Calculated properties

Crystal & Case & Method & Theoretical smallest direct gap [eV] \\
\hline
SnS2 & sheet, two layers, turned 180°, S over S & LDA & 1.645 \\
ordered GaTe0.5Se0.5 & ultrathin sheet, 2L, θ = 180°, Te atop Ga & HSE06 & 1.716 \\